tetragonal Ir2Si (I4/mmm) (using the Pt2Si cell parameters) was studied in r2SCAN-L, where its average DOS within approximately ±0.2 eV of the Fermi level equals 0.851 states/eV per atom and its mean Fermi velocity ⟨vF⟩ equals 6.219 10⁵ m/s.
Within HSEsol, trigonal Ta2TiSi3C6 (P3m1) (+2% (11-20) biaxial strain) is found to have a computed band gap Eg of 0.00 eV.
Within HSE06+D3, C6H18Si2Po (C2/c) is found to have a mass density of 1.965 g/cc, an average nearest-neighbour interatomic distance of 1.206 Å, a unit cell dimension a of 9.588 Å, a unit-cell parameter b of 11.10 Å, a unit-cell parameter c of 11.64 Å and a lattice parameter β (conventional cell) of 104.2 °.
Within SevenNet-l3i5 (machine-learned potential), BaPtN (P42/mmc) is found to have an enthalpy of formation of -0.71 eV per atom.